Computed values

LDA predicts that the (100) surface of LiBaGaP2 (C2/m) (21.6 Å film) (remark: doubtful: it includes the strain energy of another functional's geometry) has a surface energy of 1.00 J/m2. rVV10 gives a sheet of BiMgSrI (#166) (2-layer stack) an electron affinity of 3.80 eV. GGA-PBEsol gives Tl5HgNb2S8 (C2) (close pair) a shortest distance between the two Hg atoms of 4.157 Å. r²SCAN predicts that the ZnAgPd<sub>3</sub> (001) surface (#12) (slab thickness = 14.1 Å) has a mean distance to the nearest neighbour of 2.615 Å, a distance between the film's outermost nuclei of 13.23 Å and a shortest distance between two atoms of 2.545 Å. r²SCAN predicts that CuGaGe (F-43m) has a lattice constant a of 5.799 Å. GGA-PBEsol gives N incorporated on the C sublattice (next to 3 Hf and 3 Ta) in TaHf<sub>5</sub>C<sub>2</sub> (#156) (with 25% nitrogen) a density of states within about 0.4 eV of the Fermi level of 0.781 states/eV per atom. MS-PBEl predicts that P incorporated on the O sublattice in Pt<sub>3</sub>NaO<sub>4</sub> (#223) (substitution level 1/16) (remark: doubtful: it includes the strain energy of another functional's geometry) has a substitution energy of 1.95 eV. PET-OMAD-S (machine-learned potential) predicts that Al<sub>2</sub>In<sub>3</sub>P<sub>4</sub>As (#5) has an elastic Debye temperature of 322.9 K.